With r²SCAN + Boltzmann transport, we obtain for Ag5Ba (space group P6/mmm) (remark: this method missed its lab check) a ρph along the a axis at 673 K of 71.4 μΩ-cm, an electron-phonon resistivity at 673 K along [001] of 23.9 μΩ-cm and a phonon-limited electrical resistivity at 673 K, averaged over directions of 42.9 μΩ-cm.

With DFT (r2SCAN), we obtain for N incorporated on the O sublattice paired with Li incorporated on the Zn sublattice (N_{O}–Li_{Zn}) in InGaZnO4 (IGZO) (space group P2/m) (Ga and Zn ordered in rows, charge +3, C1 symmetry, local vibrational mode: the highest of 3 found about its light atoms) (remark: its lab check passed, but had no case like this; further local modes may be missing) a Δω_harm (¹⁴N → ¹⁵N at the defect N) of -21.3 cm-1 and a harmonic wavenumber shift Δν for ¹⁸O-for-¹⁶O substitution at one oxygen atom 1.33 Å from the defect's nitrogen of -21.3 cm-1.

With RPBE on r²SCAN+rVV10 geometries, we obtain for lone palladium atom on a free-standing one-layer 1T-HfS2 membrane with two S vacancies, one in each face and as near each other as possible (remark: not checked against measurements; leaving the opening costs more) an Eb for penetration through the sheet, from the landing site of 1.55 eV.

With rev-vdW-DF2, we obtain for the reaction Ir(CH2CHCHCH2)(Cp)* → Ir(CH2CHCCH2)(Cp)* + H* on Ir(211) (remark: this method missed its lab check; the barrier may be far too high, as the path may not begin at the reactant's lowest pose) a forward activation barrier from the adsorbed reactant of 0.59 eV and an Ea,app (from the gas-phase reactant) of -3.87 eV.